Calculated properties

With PBEsol, we obtain for the (10-17) Sc₂N surface in R-3m a surface energy of 1.50 J/m2.